First-principles data

Formula & Case & Method & Remark & q(E$_{F}$ = E$_{VBM}$), Ge [e] & q(E$_{F}$ = E$_{C}$), Ge [e] \\
\hline
(V_O + 2F) defect near the interface of HfO$_{2}$ with the Ge(001) substrate & located 0.4 Å into the amorphous HfO$_{2}$ film from interface 1, the upper (001) germanium surface & TASK & one site in one model; shallow levels aren't counted; includes a wider rearrangement of the stack & 0.00 & -2 \\
threefold-coordinated Ge atom with one dangling bond and three O neighbours, near the interface between GeO$_{2}$ and Ge(111) & 5.9 Å into the a-GeO$_{2}$ from interface 2 & TASK & one site in one model; shallow levels aren't counted; its depth differs with its charge & 1 & -1 \\